Calculated properties

LiAcAsH (space group P4/nmm, #129) | r2SCAN meta-GGA | Li-site Vzz -0.005 ×10²¹ V/m² | Li-site field-gradient asymmetry parameter 0.00 | unsigned quadrupole coupling constant (QCC) of Li 0.0053 MHz | maximum lithium nuclear quadrupole resonance (NQR) frequency 0.0026 MHz | Ac-site Vzz 23.0 ×10²¹ V/m² | Ac-site field-gradient asymmetry parameter 0.00
CaHfRh2 (space group P4/mmm, #123) | r2SCAN meta-GGA | Ca-site Vzz -2.08 ×10²¹ V/m² | Ca-site field-gradient asymmetry parameter 0.00 | unsigned quadrupole coupling constant (QCC) of Ca 2.05 MHz | maximum calcium nuclear quadrupole resonance (NQR) frequency 0.440 MHz | Hf-site Vzz 2.04 ×10²¹ V/m² | Hf-site field-gradient asymmetry parameter 0.00
AgPdO2 (space group Pmna, #53) | r2SCAN meta-GGA | Ag-site Vzz -5.68 ×10²¹ V/m² | Ag-site field-gradient asymmetry parameter 0.90 | O-site Vzz 3.11 ×10²¹ V/m² | O-site field-gradient asymmetry parameter 0.37 | unsigned quadrupole coupling constant (QCC) of O 1.92 MHz | maximum oxygen nuclear quadrupole resonance (NQR) frequency 0.562 MHz
SrNbO2N (space group P4mm, #99) | r2SCAN meta-GGA | Sr-site Vzz 4.90 ×10²¹ V/m² | Sr-site field-gradient asymmetry parameter 0.00 | unsigned quadrupole coupling constant (QCC) of Sr 36.2 MHz | maximum strontium nuclear quadrupole resonance (NQR) frequency 6.03 MHz | Nb-site Vzz 4.73 ×10²¹ V/m² | Nb-site field-gradient asymmetry parameter 0.00
Pd3Sn (space group Pmmn, #59) | r2SCAN meta-GGA | Sn-site Vzz 2.62 ×10²¹ V/m² | Sn-site field-gradient asymmetry parameter 0.54
Zr3InCN (space group P-3m1, #164) | r2SCAN meta-GGA | In-site Vzz -25.2 ×10²¹ V/m² | In-site field-gradient asymmetry parameter 0.00 | unsigned quadrupole coupling constant (QCC) of In 471 MHz | maximum indium nuclear quadrupole resonance (NQR) frequency 78.5 MHz | C-site Vzz 0.59 ×10²¹ V/m² | C-site field-gradient asymmetry parameter 0.00
Ti3Co4Ga (space group R-3m) | r2SCAN meta-GGA | Ga-site Vzz 1.36 ×10²¹ V/m² | Ga-site field-gradient asymmetry parameter 0.00 | unsigned quadrupole coupling constant (QCC) of Ga 5.62 MHz | maximum gallium nuclear quadrupole resonance (NQR) frequency 2.81 MHz
CsCeCl4 (space group Cmcm, #63) | r2SCAN+U | Cs-site Vzz 5.39 ×10²¹ V/m² | Cs-site field-gradient asymmetry parameter 0.69 | unsigned quadrupole coupling constant (QCC) of Cs 0.447 MHz | maximum cesium nuclear quadrupole resonance (NQR) frequency 0.091 MHz